DFT results

Crystal	Symmetry	Case	Functional	Remark	Result
Cd substituting for Ti at the (11-21)[1-100] symmetric tilt grain boundary in hcp Ti	-	one Cd atom per 0.25 nm² of boundary, pulled along its normal at 0 K with the lateral lattice held, 36-site bicrystal 5.1 Å across at its narrowest with boundaries 13 Å apart	DFT (PBEsol)	not checked against measurements; a lower structure of the boundary may exist; the cell's two boundaries interact; the boundary hardly binds this guest, so it's unlikely to reach this coverage	change in the ideal tensile strength from the clean boundary's -14.9 %
hexagonal lanthanum(III) oxide	-	Fe-for-La substitution, charge 0, spin 5/2, about C3v symmetry, nucleus: O with 1 Fe at 1.90 Å and 3 La at 2.51 to 2.59 Å, 1.9 Å from the atom with the most spin, mean of 3 alike	r2SCAN on HSE06 geometries	-	quadrupole coupling eQVzz/h of ¹⁷O -1.66 MHz; net spin on the atom (in its Voronoi cell) 0.213 electrons
a-InGaZnO4 (6.9 OH/nm²)	-	band of the antisymmetric deformation of CH3 bonded to C (6 modes per cell) at the reacting site before the step O-H* + O-SiH2(NHtBu)* → (O)2SiH2* + tBuNH2 (earlier: SiH2(NHtBu)2 binds at O-H and loses NHtBu as tBuNH2), A_cell = 1.2 nm²	r2SCAN+rVV10	such values missed their lab check in r2SCAN+rVV10; one small patch, and a learned potential made the glass	harmonic wavenumber (intensity-weighted mean) 1491 cm-1; harmonic wavenumber with D in place of H 1063 cm-1
reaction Co(acac)3(g) + 3/2 Al(CH3)2Cl(g) → CoAl(s) + 1/2 AlCl3(g) + 9/2 C2H4(g) + 6 CO(g) + 3 CH4(g)	-	acac: acetylacetonate	r2SCAN+rVV10//rev-vdW-DF2	this method missed its lab check, putting depositions too far uphill	electronic reaction energy 9.54 eV; reaction free energy with each gas at 1 bar (200 °C) 0.49 eV; reaction free energy with each gas at 1 bar (300 °C) -1.20 eV; reaction free energy with each gas at 1 bar (400 °C) -2.88 eV
ordered In0.5Al0.5P	P-4m2, tetragonal	Re-for-Al substitution	HSE06 hybrid DFT	-	distance from the Re atom to its nearest neighbour, P (charge -1) 2.31 Å; displacement of the Re atom from the lattice site (charge -1) 0.13 Å
Ge(111), with one Cl on each top Ge atom, after adsorbing 6.4 Cl per nm²	-	1.25 nm² cell	RPBE//r2SCAN+rVV10	a rebuilt layer, which a real surface needn't reach; r2SCAN+rVV10 missed its lab check on level shifts	shift of the vacuum level from the unmodified surface (against the potential deep in the slab) -0.02 eV
cubic diamond (carbon)	-	substitutional Se, charge +1, spin 1/2, about Cs symmetry, nucleus: Se with 4 C at 1.79 to 1.84 Å, part of the defect and with the most spin	DD-PBE0 on HSE06 geometries	-	net spin on the atom (in its Voronoi cell) 0.252 electrons
zircon-type ZrSiO4	-	H in an interstitial position, charge 0, spin 1/2, about C1 symmetry, nucleus: Zr with 8 O at 2.16 to 2.34 Å and 1 H at 2.53 Å, with the most spin	DD-PBE0 on HSE06 geometries	this charge is never the stable one	net spin on the atom (in its Voronoi cell) 0.724 electrons